Relaxed structures from a DFT study of AlH(CH3) adsorbed on Al/Ir-terminated IrAl(110) precovered with 15.6 Ir per nm²

They can include metastable forms and reference structures, such as a clean host or a free molecule. Learned potentials proposed many of the starting structures, and made any amorphous part.

A slab (Al33CH4Ir48), relaxed in rev-vdW-DF2 with the first 32 atoms held:
86
Lattice="10.4141 0 0 -3.4714 9.8185 0 0 0 25" pbc="T T F"
Ir 0.868 1.227 6
Al 3.471 1.227 6
Ir 6.075 1.227 6
Al 8.678 1.227 6
Al 0 3.682 6
Ir 2.603 3.682 6
Al 5.207 3.682 6
Ir 7.81 3.682 6
Ir -0.868 6.136 6
Al 1.736 6.136 6
Ir 4.339 6.136 6
Al 6.943 6.136 6
Al -1.736 8.591 6
Ir 0.868 8.591 6
Al 3.471 8.591 6
Ir 6.075 8.591 6
Al 0 0 8.126
Ir 2.603 0 8.126
Al 5.207 0 8.126
Ir 7.81 0 8.126
Ir -0.868 2.455 8.126
Al 1.736 2.455 8.126
Ir 4.339 2.455 8.126
Al 6.943 2.455 8.126
Al -1.736 4.909 8.126
Ir 0.868 4.909 8.126
Al 3.471 4.909 8.126
Ir 6.075 4.909 8.126
Ir -2.603 7.364 8.126
Al 0 7.364 8.126
Ir 2.603 7.364 8.126
Al 5.207 7.364 8.126
Ir 0.858 1.236 10.22
Ir 6.073 1.239 10.22
Ir -0.858 6.129 10.246
Al 1.751 6.131 10.245
Al 6.956 6.136 10.23
Al -1.755 8.566 10.195
Ir 0.856 8.581 10.219
Al 3.452 8.579 10.223
Ir 6.048 8.588 10.219
Al 3.482 1.247 10.269
Al 8.694 1.251 10.282
Al 0.024 3.665 10.284
Ir 2.627 3.678 10.275
Al 5.228 3.678 10.254
Ir 7.838 3.683 10.262
Ir 4.348 6.135 10.25
Ir -1.007 9.804 12.22
Ir 7.689 0.006 12.265
Ir 0.916 4.926 12.306
Ir 6.119 4.921 12.289
Ir 2.57 7.374 12.327
Ir 7.775 7.373 12.29
Ir -0.765 2.448 12.428
Ir 4.459 2.457 12.384
Al 1.593 9.769 12.362
Al 6.789 9.778 12.36
Al 1.86 2.474 12.545
Al 7.085 2.481 12.475
Al -1.647 4.909 12.457
Al 3.553 4.902 12.474
Al -0.012 7.364 12.466
Al 5.184 7.374 12.454
Ir 0.976 0.891 14.349
Ir 6.16 0.995 14.313
Ir 3.57 0.837 14.489
Ir 5.145 5.925 14.544
Ir 7.793 5.926 14.547
Ir 1.35 8.349 14.5
Ir -1.242 8.372 14.494
Ir 3.948 8.375 14.531
Ir 6.54 8.352 14.471
Ir 6.438 3.66 14.601
Ir -0.046 5.909 14.599
Ir 2.579 5.889 14.565
Ir 8.75 0.8 14.734
Ir 3.83 3.547 14.693
Ir 1.278 3.638 14.712
Ir 8.998 3.651 14.792
H 8.299 2.184 15.704
Al -0.018 2.115 16.345
C 0.058 2.038 18.294
H 0.705 1.208 18.615
H 9.467 1.875 18.713
H 0.462 2.974 18.708

A slab (Al33CH4Ir48), relaxed in rev-vdW-DF2 with the first 32 atoms held:
86
Lattice="10.4141 0 0 -3.4714 9.8185 0 0 0 25" pbc="T T F"
Ir 0.868 1.227 6
Al 3.471 1.227 6
Ir 6.075 1.227 6
Al 8.678 1.227 6
Al 0 3.682 6
Ir 2.603 3.682 6
Al 5.207 3.682 6
Ir 7.81 3.682 6
Ir -0.868 6.136 6
Al 1.736 6.136 6
Ir 4.339 6.136 6
Al 6.943 6.136 6
Al -1.736 8.591 6
Ir 0.868 8.591 6
Al 3.471 8.591 6
Ir 6.075 8.591 6
Al 0 0 8.126
Ir 2.603 0 8.126
Al 5.207 0 8.126
Ir 7.81 0 8.126
Ir -0.868 2.455 8.126
Al 1.736 2.455 8.126
Ir 4.339 2.455 8.126
Al 6.943 2.455 8.126
Al -1.736 4.909 8.126
Ir 0.868 4.909 8.126
Al 3.471 4.909 8.126
Ir 6.075 4.909 8.126
Ir -2.603 7.364 8.126
Al 0 7.364 8.126
Ir 2.603 7.364 8.126
Al 5.207 7.364 8.126
Ir 0.85 1.243 10.216
Ir 6.068 1.239 10.214
Al 1.753 6.125 10.245
Ir 4.354 6.13 10.249
Al 6.957 6.14 10.237
Al -1.76 8.576 10.197
Ir 0.85 8.582 10.232
Al 3.448 8.567 10.199
Ir 6.05 8.593 10.23
Al 3.47 1.236 10.287
Al 8.694 1.246 10.281
Al 0.033 3.674 10.268
Ir 2.631 3.674 10.275
Al 5.235 3.677 10.252
Ir 7.842 3.683 10.261
Ir -0.857 6.134 10.251
Ir -1.086 9.817 12.249
Ir 4.186 9.79 12.229
Ir 0.922 4.916 12.319
Ir 6.128 4.918 12.304
Ir 2.581 7.363 12.311
Ir 7.771 7.388 12.306
Ir -0.737 2.458 12.416
Ir 4.48 2.46 12.384
Al -1.642 4.919 12.43
Al 1.563 9.763 12.369
Al 6.781 9.795 12.438
Al 7.107 2.464 12.47
Al 3.568 4.889 12.455
Al -0.003 7.367 12.464
Al 5.199 7.358 12.463
Al 1.878 2.457 12.565
Ir 6.219 0.956 14.308
Ir 3.647 0.821 14.467
Ir 2.6 5.862 14.531
Ir 7.811 5.896 14.526
Ir -1.185 8.309 14.503
Ir 1.395 8.328 14.499
Ir 6.578 8.341 14.518
Ir 3.997 8.371 14.502
Ir 8.791 0.831 14.577
Ir 1.068 0.859 14.563
Ir 6.464 3.622 14.596
Ir -0.032 5.889 14.601
Ir 5.164 5.908 14.577
Ir 3.85 3.537 14.692
Ir 1.286 3.617 14.696
Ir 9.009 3.612 14.717
H 1.155 0.678 16.178
Al -0.243 2.089 16.354
C -0.302 2.184 18.306
H 9.324 2.872 18.644
H 9.911 1.189 18.73
H 0.662 2.54 18.7

A slab (Al33CH4Ir48), relaxed in rev-vdW-DF2 with the first 32 atoms held:
86
Lattice="10.4141 0 0 -3.4714 9.8185 0 0 0 25" pbc="T T F"
Ir 0.868 1.227 6
Al 3.471 1.227 6
Ir 6.075 1.227 6
Al 8.678 1.227 6
Al 0 3.682 6
Ir 2.603 3.682 6
Al 5.207 3.682 6
Ir 7.81 3.682 6
Ir -0.868 6.136 6
Al 1.736 6.136 6
Ir 4.339 6.136 6
Al 6.943 6.136 6
Al -1.736 8.591 6
Ir 0.868 8.591 6
Al 3.471 8.591 6
Ir 6.075 8.591 6
Al 0 0 8.126
Ir 2.603 0 8.126
Al 5.207 0 8.126
Ir 7.81 0 8.126
Ir -0.868 2.455 8.126
Al 1.736 2.455 8.126
Ir 4.339 2.455 8.126
Al 6.943 2.455 8.126
Al -1.736 4.909 8.126
Ir 0.868 4.909 8.126
Al 3.471 4.909 8.126
Ir 6.075 4.909 8.126
Ir -2.603 7.364 8.126
Al 0 7.364 8.126
Ir 2.603 7.364 8.126
Al 5.207 7.364 8.126
Ir 0.866 1.231 10.209
Ir 6.054 1.231 10.216
Al 8.688 1.246 10.247
Al 0.031 3.675 10.247
Ir 4.341 6.144 10.248
Al 6.946 6.133 10.239
Al -1.764 8.563 10.199
Ir 0.846 8.584 10.239
Al 3.451 8.567 10.235
Ir 6.045 8.587 10.223
Al 3.482 1.247 10.28
Ir 2.634 3.686 10.264
Al 5.237 3.688 10.263
Ir 7.849 3.678 10.263
Ir -0.858 6.136 10.254
Al 1.759 6.142 10.257
Ir 7.699 0.057 12.233
Ir -1.029 9.789 12.247
Ir 0.902 4.905 12.292
Ir 6.063 4.977 12.302
Ir 7.748 7.375 12.309
Ir -0.758 2.441 12.366
Al 1.874 2.464 12.446
Ir 4.464 2.475 12.398
Al -1.678 4.897 12.445
Ir 2.598 7.355 12.366
Al 1.592 9.763 12.376
Al 6.784 9.761 12.356
Al 7.065 2.525 12.465
Al 3.556 4.915 12.515
Al -0.014 7.351 12.474
Al 5.156 7.359 12.593
Ir 0.965 0.967 14.294
Ir 6.162 0.993 14.313
Ir 3.569 0.858 14.483
Ir 8.791 0.879 14.516
Ir 7.815 5.91 14.524
Ir -1.245 8.397 14.497
Ir 1.341 8.351 14.541
Ir 6.541 8.361 14.507
Ir 1.264 3.628 14.582
Ir 6.492 3.602 14.629
Ir -0.038 5.918 14.584
Ir 2.542 5.88 14.648
Ir 3.84 3.571 14.713
Ir 9.054 3.576 14.658
Ir 3.939 8.525 14.654
Ir 5.237 5.861 14.827
H 5.423 6.006 16.449
Al 3.735 6.962 16.555
C 3.428 7.117 18.474
H 2.463 7.605 18.672
H 3.42 6.125 18.947
H 4.22 7.719 18.944

A slab (Al33CH4Ir48), relaxed in rev-vdW-DF2 with the first 32 atoms held:
86
Lattice="10.4141 0 0 -3.4714 9.8185 0 0 0 25" pbc="T T F"
Ir 0.868 1.227 6
Al 3.471 1.227 6
Ir 6.075 1.227 6
Al 8.678 1.227 6
Al 0 3.682 6
Ir 2.603 3.682 6
Al 5.207 3.682 6
Ir 7.81 3.682 6
Ir -0.868 6.136 6
Al 1.736 6.136 6
Ir 4.339 6.136 6
Al 6.943 6.136 6
Al -1.736 8.591 6
Ir 0.868 8.591 6
Al 3.471 8.591 6
Ir 6.075 8.591 6
Al 0 0 8.126
Ir 2.603 0 8.126
Al 5.207 0 8.126
Ir 7.81 0 8.126
Ir -0.868 2.455 8.126
Al 1.736 2.455 8.126
Ir 4.339 2.455 8.126
Al 6.943 2.455 8.126
Al -1.736 4.909 8.126
Ir 0.868 4.909 8.126
Al 3.471 4.909 8.126
Ir 6.075 4.909 8.126
Ir -2.603 7.364 8.126
Al 0 7.364 8.126
Ir 2.603 7.364 8.126
Al 5.207 7.364 8.126
Ir 0.857 1.235 10.215
Ir 6.072 1.235 10.215
Ir -0.85 6.128 10.249
Al 1.753 6.137 10.245
Al 6.955 6.119 10.243
Al -1.758 8.563 10.203
Ir 0.842 8.586 10.225
Al 3.453 8.579 10.208
Ir 6.051 8.58 10.222
Al 3.484 1.245 10.263
Al 8.681 1.241 10.272
Al 0.028 3.673 10.273
Ir 2.635 3.686 10.271
Al 5.25 3.683 10.27
Ir 7.846 3.672 10.265
Ir 4.348 6.134 10.259
Ir -1.019 9.817 12.243
Ir 7.669 0.004 12.259
Ir 0.921 4.924 12.323
Ir 2.583 7.396 12.311
Ir 7.776 7.357 12.304
Al 6.806 9.75 12.347
Ir -0.775 2.421 12.407
Ir 4.478 2.444 12.371
Al -1.631 4.882 12.441
Ir 6.186 4.899 12.352
Al 1.593 9.78 12.361
Al 1.875 2.482 12.465
Al 3.6 4.908 12.452
Al -0.007 7.365 12.46
Al 5.197 7.363 12.471
Al 7.078 2.506 12.585
Ir 0.973 0.967 14.308
Ir 6.174 0.974 14.372
Ir 3.575 0.854 14.494
Ir 2.623 5.894 14.524
Ir 7.839 5.854 14.532
Ir 6.566 8.343 14.493
Ir -1.225 8.366 14.49
Ir 1.36 8.375 14.49
Ir 3.979 8.375 14.529
Ir 8.827 0.802 14.578
Ir 1.297 3.634 14.608
Ir 3.862 3.579 14.642
Ir -0.01 5.939 14.597
Ir 5.177 5.983 14.61
Ir 9.124 3.604 14.757
Ir 6.459 3.69 14.909
Al 7.766 2.108 16.384
H 6.062 3.313 16.426
C 7.788 1.786 18.309
H 8.638 1.149 18.591
H 6.86 1.278 18.615
H 7.859 2.735 18.861
